Simulation summary

Formula	System	Functional	Remark	Result
F-43m GaAs containing 6.9×10²⁰ cm⁻³ of P_As defects (3.12% of As sites)	periodically doped with neutral impurities, r2SCAN cell parameters from before doping, excluding SOC	r2SCAN meta-GGA	not checked against measurements	L-valley offset from the conduction band edge in the undoped material 0.409 eV; doping-induced change in the conduction valley offset E_L − E_c -0.004 eV
F-43m ZnTe containing 2.8×10²⁰ cm⁻³ of Ga_Zn defects (1.56% of Zn sites)	periodic dopant array, charge state q = 0, cell fixed to the undoped r2SCAN+rVV10 lattice, no SOC	LAK on r2SCAN geometries	not checked against measurements	L-valley offset from the conduction band edge in the undoped material 0.255 eV
F-43m GaSb containing 2.7×10²⁰ cm⁻³ of Se_Sb defects (1.56% of Sb sites)	periodic dopant array, charge state q = 0, cell fixed to the undoped r2SCAN+rVV10 lattice, no SOC	LAK on r2SCAN geometries	not checked against measurements	L-valley offset from the conduction band edge in the undoped material 0.129 eV; conduction valley offset ΔE_Δ from the band edge at k/k_X = 0.81 in the undoped crystal 0.464 eV
F-43m AlSb containing 2.7×10²⁰ cm⁻³ of C_Al defects (1.56% of Al sites)	periodic dopant array, charge state q = 0, cell fixed to the undoped r2SCAN+rVV10 lattice, no SOC	TASK on r2SCAN geometries	not checked against measurements	L-valley offset from the conduction band edge in the undoped material 0.373 eV; undoped-host Γ-valley offset E_Γ − E_c 0.956 eV; Γ-valley energy relative to the conduction band edge (doped minus undoped) 0.031 eV
GaAs (F-43m) with Hf on 6.25% of the Ga sites (1.4×10²¹ cm⁻³)	periodic array of neutral dopants, at the undoped r2SCAN lattice, no spin-orbit coupling	HSE06 on r2SCAN geometries	not checked against measurements	L-valley offset from the conduction band edge in the undoped material 0.414 eV; doping-induced change in the conduction valley offset E_L − E_c -0.090 eV
Mn-substituted SiGe (F-43m, Si-site dopant fraction 6.25%, dopant concentration 1.5×10²¹ cm⁻³)	ordered-alloy model without spin-orbit coupling, periodic arrangement of neutral dopant atoms, undoped bulk r2SCAN cell dimensions	LAK on r2SCAN geometries	not checked against measurements; its carriers are neither clearly free nor bound	L-valley offset from the conduction band edge in the undoped material 0.451 eV
O-substituted SiGe (F-43m, Ge-site dopant fraction 6.25%, dopant concentration 1.5×10²¹ cm⁻³)	ordered alloy, periodic array of neutral dopants, at the undoped r2SCAN lattice, site symmetry mm2, no spin-orbit coupling	TASK on r2SCAN geometries	not checked against measurements; the host is distorted throughout the cell; its carriers are neither clearly free nor bound	L-valley offset from the conduction band edge in the undoped material 0.541 eV